Crystal  Symmetry  Functional  E(VB) − E(VB−1) [eV]
C9H10N4O3  P-1  r2SCAN+rVV10  0.01
Cu$_2$MgGeTe$_4$  I$\bar{4}$2m  r2SCAN+rVV10  0.00